Calculated properties

## AgTaCl6 (R-3, #148), at 0.5 gigapascals
HISS results
calculated direct band gap: 3.833 eV

## YRhAgZn (F-43m, #216)
OFR2 results
atomic volume: 17.6 Å^3/atom

## BaSrCdP2 (Cmc2_1, #36)
DFT (r2SCAN) results
formation energy per atom: -1.12 eV atom⁻¹

## BaMgBiF (P4/nmm, #129), +2% (001) biaxial strain, out-of-plane dimension fixed
DFT (r2SCAN) results
mean NN distance: 2.846 Å
smallest first-neighbour distance of fluorine: 2.714 Å
maximum distance from F to its first-shell neighbors: 2.714 Å